First-principles data

Compound	Space group	Functional	Result
BaSrS2	P4/mmm	HSE	Young's modulus calculated with HSE06 72 GPa; rigidity modulus 29.1 GPa; HSE06 bulk modulus 47 GPa; isotropic aggregate Poisson's ratio 0.243
Bi13O20	I23	HSE	Young's modulus calculated with HSE06 71 GPa; rigidity modulus 28 GPa; bulk modulus (K) 50 GPa; minimum shear modulus 20.2 GPa; minimum of the anisotropic Poisson's ratio 0.086